With DFT-PBE, we obtain for monoclinic nickel palladium silicide (NiPdSi$_2$) (space group P2$_1$, no. 4) (at 12 GPa) a calculated band gap of 0.0 eV.
Calculations on rhombohedral ordered WSe$_{0.25}$S$_{1.75}$ (space group R3m, no. 160) (under biaxial strain of -0.5% in the (0001) plane) with HSE06@PBE yield a calculated band gap of 1.4 eV.